Cs2IBr3 (space group Cm) / HSE06 / theoretical band gap Eg 3.18 eV
wolframite indium niobate, In-site Pt, 1 in 8 / HSE06 / length of lattice vector a 4.827 Å / lattice constant b 5.795 Å / c-axis length 5.132 Å / ⟨d⟩ from the doped site to its 6 NNs 2.109 Å / relative change in volume per atom -0.427 %
LuS2 (space group No. 12) / SCAN+rVV10 / hole effective mass (harmonic mean over directions) 0.816 mₑ
silver(II,III) oxide (Ag3O4), film with its surfaces parallel to the (010) planes, about 9 Å thick, with S for the outermost O / AM05 (remark: doubtful) / WF 5.61 eV
TaPd5Zn4 (space group P4/mmm), (110) surface, 8.0 Å film / PBEsol / WF 4.56 eV
Sr2MgS3 (space group No. 164), neutral Sr vacancy, 24-atom cell / DD-RSH-CAM (remark: doubtful: the moment doesn't fit the electron count, so bands are partly filled on this k-mesh) / theoretical largest gap near EF 3.508 eV / theoretical ε(lowest unoccupied) − ε(highest occupied) 0.000 eV / total magnetic moment per cell 1.5 Bohr magnetons / maximum local spin moment 0.229 Bohr magnetons
CrCo3 (space group No. 194), (0001) slab, 3.9 Å film / MACE-MPA-0 (machine-learned potential) / E_surf 2.23 J/m^2
Y2Pt3ZnGa4 (space group No. 21), Pt-site Cu (4-fold site), 1 in 9 / optB88-vdW / mean density of states in a window of roughly ±0.4 eV centred on EF 0.508 states/eV per atom
xenotime-type dysprosium arsenate / PBEsol (remark: doubtful) / shortest nearest-neighbor distance 1.698 Å
Ca3Zr3Te3SO17 (space group No. 1) / DD-r2SCANH / theoretical largest gap near EF 4.447 eV / theoretical ε(lowest unoccupied) − ε(highest occupied) 4.447 eV
Ni5Ge2 (space group No. 66) / MS2 / mean density of states in a window of roughly ±0.4 eV centred on EF 0.698 states/eV per atom
BaPdSiGe2 (space group No. 107), (100) slab, 6.8 Å film / r2SCAN / E_surf 0.78 J/m^2